Computed values

α-quartz silicon(IV) oxide, vacant oxygen site next to substitutional germanium on the silicon site, total magnetic moment 1 μB for q = +1 and 0 μB for q = 0, metastable configuration at q = +1
functional: HISS + one-dimensional multiphonon theory with HSE06 coupling
remark: one charge is never the lowest (negative U); such values missed their lab check badly, and real capture can be far faster
hole capture cross section by direct multiphonon emission at 300 K for the defect in charge state 0: 2.6e-15 cm²

wurtzite GaN (P63mc), Be on Ga's site next to a vacancy of N, net spin 0 μB at charge +2 and 1 μB at charge +1
functional: HSE06 + one-dimensional multiphonon theory
remark: one charge is never the lowest (negative U); from an extrapolated curve; other routes probably dominate; such values missed their lab check badly, and real capture can be far faster
σ_n (direct multiphonon, 300 K, q = +2): 9.1e-16 cm²
σ_n (direct multiphonon, 150 K, q = +2): 1.6e-16 cm²
σ_n (direct multiphonon, 450 K, q = +2): 3.5e-15 cm²
direct multiphonon electron capture coefficient at 300 K for the defect in charge state +2: 2.4e-08 cm³/s
E_a of the electron capture cross section around 300 K, defect initially in charge state +2: 0.08 eV

4H-carborundum, interstitial oxygen next to a vacant silicon site, h configuration on the Si sublattice, M(q = 0) = 0 μ_B, M(q = -1) = 1 μ_B
functional: r2SCAN + one-dimensional multiphonon theory with HSE06 coupling
remark: the same atoms are lower as another defect; the spin is unsure; may be a broken-symmetry spin state; from an extrapolated curve; other routes probably dominate; such values missed their lab check badly, and real capture can be far faster
hole capture cross section by direct multiphonon emission at 300 K for the defect in charge state -1: 2.5e-20 cm²

rutile titanium(IV) oxide (P42/mnm), substitutional vanadium on the titanium site, overall spin moment 1 μB when the defect charge is 0, 2 μB when it is -1
functional: DD-r2SCAN + one-dimensional multiphonon theory with HSE06 coupling
remark: depends on the cell's size; the host also self-traps holes; other routes probably dominate; depends on where the coupling is taken; such values missed their lab check badly, and real capture can be far faster
hole capture cross section by direct multiphonon emission at 300 K for the defect in charge state -1: 2.1e-20 cm²

m-zirconium(IV) oxide, substitutional titanium on the zirconium site, overall spin moment 0 μB when the defect charge is 0, 1 μB when it is -1
functional: r2SCAN + one-dimensional multiphonon theory with HSE06 coupling
remark: from an extrapolated curve; near or past the s-wave limit, so it only shows fast capture; depends on where the coupling is taken; such values missed their lab check badly, and real capture can be far faster
σ_n (direct multiphonon, 300 K, q = 0): 5.4e-14 cm²

monoclinic HfO2 (P21/c), Ti on Hf's site next to interstitial N, net spin 0 μB at charge +1 and 1 μB at charge 0, in a metastable form at charge 0
functional: DD-r2SCAN + one-dimensional multiphonon theory with HSE06 coupling
remark: one charge is never the lowest (negative U); other routes probably dominate; such values missed their lab check badly, and real capture can be far faster
σ_n (direct multiphonon, 300 K, q = +1): 8.8e-21 cm²

beta-trisilicon tetranitride, substitutional phosphorus on the silicon site next to substitutional phosphorus on the silicon site, overall spin moment 0 μB when the defect charge is 0, 1 μB when it is -1
functional: DD-r2SCAN + one-dimensional multiphonon theory with HSE06 coupling
remark: it has rearranged away from the named sites; one charge is never the lowest (negative U); from an extrapolated curve; such values missed their lab check badly, and real capture can be far faster
σ_n (direct multiphonon, 300 K, q = 0): 3.5e-15 cm²

alpha-aluminum(III) oxide (R-3c), substitutional tantalum on the aluminum site, overall spin moment 0 μB when the defect charge is +2, 1 μB when it is +1
functional: HSE06 + one-dimensional multiphonon theory
remark: from an extrapolated curve; other routes probably dominate; depends on where the coupling is taken; such values missed their lab check badly, and real capture can be far faster
σ_n (direct multiphonon, 300 K, q = +2): 1.4e-22 cm²
σ_n (direct multiphonon, 150 K, q = +2): 1.3e-22 cm²
σ_n (direct multiphonon, 450 K, q = +2): 4.1e-22 cm²
direct multiphonon electron capture coefficient at 300 K for the defect in charge state +2: 2.7e-15 cm³/s
E_a of the electron capture cross section around 300 K, defect initially in charge state +2: 0.04 eV

tetragonal strontium titanium trioxide (I4/mcm), substitutional osmium on the titanium site, overall spin moment 1 μB when the defect charge is +3, 2 μB when it is +2
functional: HSE06 + one-dimensional multiphonon theory
remark: the carrier changes its orbital on the way; depends on the cell's size; may include a distortion of the host itself; from an extrapolated curve; other routes probably dominate; such values missed their lab check badly, and real capture can be far faster
σ_n (direct multiphonon, 300 K, q = +3): 1.8e-20 cm²
σ_n (direct multiphonon, 150 K, q = +3): 8.6e-21 cm²
σ_n (direct multiphonon, 450 K, q = +3): 6.4e-20 cm²
direct multiphonon electron capture coefficient at 300 K for the defect in charge state +3: 2.1e-13 cm³/s
E_a of the electron capture cross section around 300 K, defect initially in charge state +3: 0.06 eV

elemental silicon, tin substitutional next to an aluminum substitutional, overall spin moment 1 μB when the defect charge is 0, 0 μB when it is -1
functional: HISS + one-dimensional multiphonon theory with HSE06 coupling
remark: the pair isn't bound at some charges; from an extrapolated curve; near or past the s-wave limit, so it only shows fast capture; such values missed their lab check badly, and real capture can be far faster
hole capture cross section by direct multiphonon emission at 300 K for the defect in charge state -1: 1.8e-13 cm²

hafnium zirconate (Pc), substitutional carbon on the oxygen site, O site, CN = 2 Hf + 2 Zr, ⟨d⟩ = 2.19 Å, M = 1 μB (q = -1) and 0 μB (q = -2)
functional: r2SCAN + one-dimensional multiphonon theory with HSE06 coupling
remark: one charge is never the lowest (negative U); the host also self-traps holes; from an extrapolated curve; other routes probably dominate; such values missed their lab check badly, and real capture can be far faster
hole capture cross section by direct multiphonon emission at 300 K for the defect in charge state -2: 5.2e-19 cm²